DFT results

With PET-OMat-S (machine-learned potential), we obtain for a Ge atom occupying an As lattice site in In3AlP2As2 [Amm2] (1 out of 8) a substitutional energy of 1.2 eV.
Calculations on LaRhP [P63/mmc] with PBEsol+DMFT yield a calculated bandgap of 0.0 eV. Experimentally, LaRhP (phase not stated) has a band gap of 0 eV (a metal, no gap).
With PBEsol, we obtain for CaP [P-62m] an average volume per atom of 23 Å^3/atom.
Calculations on a two-dimensional (2D) nanosheet of LaFI2 [P63/mmc] (number of layers: 4) with r2SCAN+D3(BJ) yield a cleavage energy E_cl of 0.2 J/m^2.
With PBEsol, we obtain for Bi substituting for Mg in Mg2Cd3Se2Te3 [I-4m2] (1 in 6) (remark: doubtful: the moment doesn't fit the electron count, so bands are partly filled on this k-mesh) a net spin magnetization integrated over the cell of 0.631 μB and a largest atomic spin magnetic moment of 0.191 μB.
With optB88-vdW, we obtain for Sn6AsTe3S2 [C2/m] an average DOS within approximately ±0.4 eV of the Fermi level of 0.329 states/eV per atom.
With HSEsol, we obtain for RbMgSbBr6(11-20) surface [P312] (7.1 Å thick) a valence band maximum below the vacuum level of 7.6 eV.
With r2SCAN, we obtain for SrAgVTe3(010) surface [P21/m] (4.2 Å thick) a valence band maximum below the vacuum level of 4.6 eV.
With r2SCAN+SOC, we obtain for MgLaSn [I4/mmm] (remark: doubtful: it includes the strain energy of another functional's geometry) a heat of formation of -0.7 eV per atom.
With r2SCAN, we obtain for Sc2MoGa5(100) surface [I4mm] (6.1 Å thick) a surface energy of 1.3 J/m^2.
Calculations on the (311) surface of L12 Fe3Pt [Pm-3m] (6.6 Å film) with PET-OMat-S (machine-learned potential) yield a surface energy of 2.2 J/m^2.
With PBEsol, we obtain for half-Heusler ScNiBi(110) surface (8.7 Å thick) a surface energy of 1.4 J/m^2.